Simulation summary

ωB97M-V/SMD//B3LYP-D4 gives water attack on the SiN_x model cluster SiF3-NHSi(OH)3 in the aqueous phase with rupture of the Si–N bond (3 further explicit waters, in pure water, associative path) (remark: this method missed its lab check; no saddle was found, so a constrained structure stands in for it) a TS4 Gibbs energy ΔG referenced to the separate reactants at 25 °C (Si–N bond rupture) of -11.2 kJ mol⁻¹.